First-principles data

ordered Mg0.25Cd0.75S0.75Te0.25 (space group Cm), Bi dopant on a Te site (next to 3 Cd and 1 Mg), substituted fraction x = 1/4 by r²SCAN+D4 (remark: doubtful) -> net spin moment of the cell 0.333 μB, largest spin moment on one atom 0.103 μB
YCuF6 (space group R-3), neutral vacant F site, supercell of 32 atoms by r²SCAN+D3(BJ) -> net spin moment of the cell 7 μB, largest spin moment on one atom 1.262 μB